magnesium peroxide (space group Pa3̄), [001] axis strained uniaxially by -3%
functional: GGA-PBEsol
energy relative to the unstrained cell: 6.183 meV/atom
uniaxial stress, positive in tension: -7.078 GPa

zinc telluride (space group P6₄22), under uniaxial strain of +2.25% in the [0001] direction, other dimensions fixed
functional: Stillinger-Weber (force field)
remark: doubtful: it relaxed to a cell whose proportions differ from the given one's by over 8%
energy relative to the unstrained cell: 8.510 meV/atom
uniaxial stress, positive in tension: 4.230 GPa

Mg₂CdHgTe₄ (space group P3m1), +2% (0001) biaxial strain
functional: r²SCAN
energy relative to the unstrained cell: 5.914 meV/atom
mean in-plane stress, positive in tension: 1.342 GPa

KNa2Au3P2 (space group R-3m), +4.5% shear strain between [1-100] and [0001]
functional: GGA-PBEsol
energy relative to the unstrained cell: 2.391 meV/atom
shear stress: 0.755 GPa